r²SCAN+rVV10 on rescaled rev-vdW-DF2 geometries predicts that S in place of one Si atom 3.4 Å below the Si/Ti-terminated TiSi(210) surface (axes b < c < a) (remark: the same calculation in rev-vdW-DF2 missed its lab check on pure metals) has a substitution energy (S taken from gaseous H2S minus H2, Si returned to solid Si) of 0.13 eV and a segregation energy (from the like site 5.0 Å deep, negative if this site is favored) of -0.09 eV.

BEEF-vdW on rescaled rev-vdW-DF2 geometries gives Ge substituting for one Ti atom 1.0 Å beneath the Si-terminated (021) surface of C49-TiSi2 (axes a < c < b, Ge shifts off its nominal site) (remark: the same calculation in rev-vdW-DF2 missed its lab check on pure metals; the real surface would probably be partly covered by its own adatoms; metastable, as the impurity lies lower away from the site) a substitution energy (Ge taken from solid Ge, Ti returned to solid Ti) of 2.55 eV.